We ran B2GP-PLYP-D3(BJ)//ωB97X-D3(BJ) on the gas-phase dissociative electron attachment e⁻ + TiCp(OH)3 → Ti(OH)3 + Cp⁻ (remark: not checked against measurements) and found that its thermodynamic energy threshold E_thr at 0 K is 1.27 eV. We ran r²SCAN-D4//ωB97X-D3(BJ) on the SiCl⁺ + SH + 2e⁻ channel in electron ionization of gas-phase SiCl(SH) (remark: not checked against measurements) and found that its thermodynamic energy threshold E_thr at 0 K is 11.09 eV. When the gas-phase dissociative electron attachment e⁻ + BCl(OMe) → BCl + OCH3⁻ is calculated with ωB97M-V//ωB97X-D3(BJ) (remark: not checked against measurements), the thermodynamic energy threshold E_thr at 0 K is 2.53 eV. When the gas-phase dissociative electron attachment e⁻ + SiMe2(OSiMe3)2 → SiMe2(OSiMe3)⁻ + OSiMe3 (parent molecule: octamethyltrisiloxane) is calculated with PBE0-D3(BJ)//ωB97X-D3(BJ) (remark: not checked against measurements), the thermodynamic energy threshold E_thr at 0 K is 4.90 eV. When the gas-phase ion-pair formation e⁻ + SbH2(iPr) → SbH(iPr)⁺ (rearranged) + H⁻ + e⁻ is calculated with CCSD(T)//ωB97X-D3(BJ) (remark: not checked against measurements), the thermodynamic energy threshold E_thr at 0 K is 9.70 eV. When the gas-phase dissociative ionization e⁻ + Htfac → CF3C(OH)CHCO⁺ + CH3 + 2 e⁻ (parent molecule: trifluoroacetylacetone (enol)) is calculated with ωB97M-V//ωB97X-D3(BJ), the thermodynamic energy threshold E_thr at 0 K is 10.69 eV. When the gas-phase dissociative ionization e⁻ + GaMe3(NHMe2) → GaMe2(NHMe2)⁺ + CH3 + 2 e⁻ is calculated with r²SCAN-D4//ωB97X-D3(BJ) (remark: not checked against measurements), the thermodynamic energy threshold E_thr at 0 K is 7.91 eV. When the gas-phase electron–CuBr2 collision process yielding the CuBr⁺ fragment ion, a neutral Br atom and 2 free electrons is calculated with CCSD(T)//ωB97X-D3(BJ) (remark: not checked against measurements), the thermodynamic energy threshold E_thr at 0 K is 11.54 eV.